AgVOF₄ [P2₁/c] | r²SCAN | strongest infrared line 641 cm-1 | strongest infrared line's intensity 570 km/mol | total infrared intensity 2670 km/mol | highest polar longitudinal frequency 1010 cm-1
CuAsTe [Pnma] | r²SCAN | rms displacement along one axis at 0 K (Cu) 0.049 Å | rms displacement along one axis at 0 K (As) 0.044 Å | rms displacement along one axis at 0 K (Te) 0.039 Å